* a-HfO2 slab with 6.7 surface OH per nm², tetraisopropoxohafnium adsorbed on a full inhibitor layer of (dimethylamino)trimethylsilane (bound by SiMe3(NMe2) + H* → SiC3H9* + C2H7N; 2.5 per nm²), 1.19 nm² periodic slab model: transition-state theory on HSE06-D3(BJ)//r2SCAN+rVV10 (remark: not checked against measurements; crowded by its periodic images; one patch of a glass that a learned potential made; with estimated vibrations) Arrhenius parameter E_a of molecular desorption at 250 °C 1.07 eV, log10 k_des (k_des in s⁻¹) for desorption of the intact molecule at 150 °C 7.1, log10 k_des (k_des in s⁻¹) for desorption of the intact molecule at 250 °C 9.6, log10 k_des (k_des in s⁻¹) for desorption of the intact molecule at 350 °C 11.2
* bare (110) face of tungsten, reaction Hf(NMe2)4 → C8H23HfN4* + H* (by C-H scission; Hf(NMe2)4 = tetrakis(dimethylamido)hafnium) at a full inhibitor layer of dichlorodimethylsilane (bound by SiMe2Cl2 → SiC2H6* + 2 Cl*; 2.0 per nm²), 1.48 nm² surface unit cell, gas-phase pressure of 10 Pa: transition-state theory on r2SCAN+rVV10 (remark: not checked against measurements; assumes that the H is carried off; the inhibitors move aside, over an unknown barrier; with estimated vibrations) log₁₀ of the net reaction rate per surface site (s⁻¹) at 150 °C, side reactions ignored -1.5, log₁₀ of the net reaction rate per surface site (s⁻¹) at 250 °C, side reactions ignored -2.5, log₁₀ of the net reaction rate per surface site (s⁻¹) at 350 °C, side reactions ignored -3.2